According to DFT (PBEsol), YNi3Cu2 (P6/mmm) has an elastic constant C33 of 293.6 GPa, an elastic constant C44 of 68.76 GPa, a ν (Hill average) of 0.302, a longitudinal wave speed cL in a polycrystal of 5.564 km/s, an aggregate shear-wave velocity VS of 2.962 km/s and a Debye temperature (elastic) of 414.4 K. According to DFT (PBEsol), WPd3 (P63/mmc, #194) has an elastic constant C33 of 446.6 GPa, an elastic constant C44 of 78.20 GPa, a ν (Hill average) of 0.326, a longitudinal wave speed cL in a polycrystal of 5.189 km/s, an aggregate shear-wave velocity VS of 2.639 km/s and a Debye temperature (elastic) of 360.1 K.